r2SCAN+rVV10 gives C$_4$H$_8$N$_2$O$_5$ (P2$_1$/c) a 2p-projected electron count per N site in the occupied bands of 3.9 and a mean energy of the filled nitrogen 2p states measured from the valence band edge of -5.59 eV.
r2SCAN meta-GGA predicts that Nb$_2$TaSi$_6$ (C222) has a 5d-projected electron count per Ta site in the occupied bands of 4.4, an occupied Ta 5d band centre relative to E$_F$ of -3.03 eV, a 4d-projected electron count per Nb site in the occupied bands of 4.6, an occupied Nb 4d band centre relative to E$_F$ of -2.96 eV, a 3p-projected electron count per Si site in the occupied bands of 2.7 and an occupied Si 3p band centre relative to E$_F$ of -4.35 eV.
r2SCAN meta-GGA gives SnCuRhHf (F$\bar{4}$3m) a 5d-projected electron count per Hf site in the occupied bands of 3.2, an occupied Hf 5d band centre relative to E$_F$ of -2.86 eV, a 4d-projected electron count per Rh site in the occupied bands of 8.4, an occupied Rh 4d band centre relative to E$_F$ of -2.91 eV, a 3d-projected electron count per Cu site in the occupied bands of 9.7 and an occupied Cu 3d band centre relative to E$_F$ of -3.56 eV.
r2SCAN meta-GGA gives PtBiF$_7$ (P2$_1$/c) a 2p-projected electron count per F site in the occupied bands of 5.6 and a mean energy of the filled fluorine 2p states measured from the valence band edge of -3.43 eV.